First-principles data

HSE06 on r2SCAN geometries predicts that a Ga atom (bonded to 5 O; to 4 O without the defect; 3.81 Å from the defect) at an O vacancy with one H 2.9 Å away (charge -1; as H on metal; the missing O was bonded to 1 Ga and 3 Zn; the metals nearest to the vacant site are Zn at 1.7 Å, Ga at 1.7 Å, Zn at 1.7 Å, Zn at 2.6 Å and Zn at 2.9 Å) in amorphous In-Ga-Zn oxide (In:Ga:Zn = 1:3:6) (remark: such values missed their lab check; a learned potential made the glass; metals trap two of the electrons, and in HSE06 such forms are almost never as stable as charge +1) has a ⁷¹Ga quadrupolar coupling constant C_Q of 16.0 MHz.

RPBE at r2SCAN's lattice gives a pair made of a B atom occupying a Mg lattice site and a vacancy on the O sublattice (B(Mg)–V(O)) in rock-salt magnesium monoxide (defect charge 0, Cs point symmetry) an average B–O bond length over 2 bonds to the defect B of 1.524 Å.

HISS gives N on O's site in HfSiO4 [I41/amd] (net spin 1 μB at charge +4 and 2 μB at charge +3) (remark: it has rearranged away from the named sites; the same atoms are lower as another defect; one charge is never the lowest (negative U); the spin is unsure; such values missed their lab check) a structural relaxation energy of the q = +3 state from the atomic positions of the q = +4 state of 0.57 eV.

rev-vdW-DF2 on r2SCAN+rVV10 geometries gives the reaction Ta-N + H2 → Ta-H + H-N of one molecule with one Ta-N bond in amorphous-phase Ta₃N₅ (average of 3 typical bonds) (remark: barely checked against measurements; a learned potential made the glass; probably about 0.2 eV too low, to judge by coupled cluster on molecules; the search is unsure in glasses with a metal; many such bonds gave no path; at some sites the attacked bond doesn't fully break) an energy of the transition state with respect to the separated reactants (free molecule and glass) of 1.87 eV.

DD-PBE0 on HSE06 geometries predicts that a pair made of a W atom occupying a Hf lattice site and a vacancy on the O sublattice (W(Hf)–V(O)) in ordered Hf₀.₅Zr₀.₅O₂ [Pc] (polar orthorhombic phase, Hf and Zr in alternate (001) planes, charge 0, spin 1, on the O site with 2 Hf and 2 Zr at a mean 2.19 Å, about C1 symmetry, nucleus: Zr with 6 O at 2.04 to 2.36 Å, 3.3 Å from the atom with the most spin) (remark: hardly checked against measurements for such a metal; the isotropic part is numerically unsure by about 3 MHz; the isotropic part lacks core polarization) has an a_iso(⁹¹Zr) of 6.45 MHz.

r2SCAN predicts that a Ga atom (bonded to 4 O; 3.20 Å from the defect) at interstitial H (charge -1; as a hydroxyl; nearest metals In at 2.7 Å, In at 2.8 Å, In at 2.8 Å, In at 3.0 Å and In at 3.0 Å) in amorphous In-Ga-Zn oxide (In:Ga:Zn = 10:1:1) (remark: not checked against measurements; a learned potential made the glass; metals trap two of the electrons, and in HSE06 such forms are almost never as stable as charge +1; includes a lasting rearrangement of the glass; without the cell's charged background, about 0.2 eV higher per unit of positive charge; with the core hole its sign may differ) has a Ga 1s binding energy shift in the initial-state approximation, relative to the Ga mean in the pristine film of -0.03 eV and a ΔE_B(Ga 1s, initial state) with respect to the same site in the defect-free cell of -0.07 eV.

r2SCAN+rVV10 gives the reaction Si-Si + H2 → Si-H + H-Si of one molecule with one Si-Si bond in Si-rich a-SiN:H with 13 at.% H (Si₅₂N₅₆H₁₆ model) (single site chosen for a low-energy TS: bond length 2.26 Å, Si under attack bound to 3 N and 1 Si, departing Si bound to 3 N and 1 Si with angles of 96°, 109° and 122° to that bond) (remark: barely checked against measurements; the glass is a bond-switching model; probably about 0.2 eV too low, to judge by coupled cluster on molecules; a higher saddle may lie on the way) an energy of the transition state with respect to the separated reactants (free molecule and glass) of 1.82 eV and a ΔE‡ relative to the molecule's lowest minimum beside the bond of 1.97 eV.

HSE06 ΔSCF on r2SCAN geometries predicts that a Zn atom (neighbours O at 1.98, 2.05 and 2.16 Å; H at 1.67 Å; nearest metal Zn at 2.85 Å; 1.67 Å from the defect) at interstitial H (charge -1; as H on metal; nearest metals Zn at 1.7 Å, Zn at 1.7 Å, Zn at 2.2 Å, Zn at 2.8 Å and Zn at 3.4 Å) in amorphous Ga-Zn oxide (Ga:Zn = 1:5) (remark: not checked against measurements; a learned potential made the glass; usually not the lowest form at this charge; without the cell's charged background, about 0.2 eV higher per unit of positive charge) has a Zn 2p chemical shift in binding energy, referenced to the average of all Zn sites in the defect-free film of 0.15 eV.